* amorphous InGaZnO4, O atom (bonded to 2 In, 1 Ga and 1 Zn; 2.95 Å from the defect) at an O vacancy holding one H (charge -1; as H on metal; the missing O was bonded to 3 In and 1 Ga; nearest metals In at 2.1 Å, In at 2.3 Å, Ga at 2.4 Å, In at 2.6 Å and Ga at 3.7 Å): LAK on r2SCAN geometries (remark: such values missed their lab check; a learned potential made the glass; metals trap two of the electrons, and in HSE06 such forms are almost never as stable as charge +1) quadrupole coupling C_Q of ¹⁷O 3.61 MHz